Simulation summary

amorphous InGaZnO4 (cooled at 3 K/ps), O atom (bonded to 3 In and 1 Ga; 3.82 Å from the defect) at interstitial H (charge +1; as a hydroxyl; nearest metals Zn at 2.5 Å, Zn at 2.6 Å, In at 2.7 Å, Zn at 2.9 Å and Zn at 3.0 Å) by r2SCAN meta-GGA (remark: such values missed their lab check; a learned potential made the glass; the sign means little, as η is near 1) => ¹⁷O quadrupolar coupling constant C_Q -2.25 MHz, EFG asymmetry parameter η 0.94